{"formula": "Li3Ba2NbN4", "sg": "C2/c", "xc": "HSE06", "mean distance from Nb to its 4 nearest neighbours [Å]": 1.943}
{"formula": "NbVO4", "sg": "Cmcm", "xc": "r2SCAN", "remark": "doubtful", "mean distance from Nb to its 4 nearest neighbours [Å]": 1.860}
{"formula": "Ge4 Nb2 Ta1 Ti3", "sg": "Amm2, orthorhombic", "xc": "r2SCAN", "mean distance from Nb to its 4 nearest neighbours [Å]": 2.666}